Calculations on the reaction C5HF6O2* + H2 → Hhfac + H* at a full inhibitor layer of hexafluoroacetylacetone (enol) (bound by Hhfac + OH* → C5HO2F6* + H2O; 0.7 per nm²) on methylated a-SiO2 (SiOCH model) with 2.8 Si-CH3 and 1.4 OH per nm² (1.45 nm² periodic slab, gas held at 10 Pa) with transition-state theory on rev-vdW-DF2//r²SCAN+rVV10 (remark: r2SCAN+rVV10 missed its lab check on layers' densities and losses; one patch of a glass that a learned potential made; the slab may have a lower form) yield an Arrhenius activation energy for reaction from the adsorbed state (250 °C) of 1.67 eV, a log10(k/s⁻¹) from the adsorbed state at 250 °C of -7.3, a base-10 logarithm of the reverse rate coefficient in s⁻¹ at 250 °C of 0.0 and a log10 of the reaction probability at 250 °C of -19.8.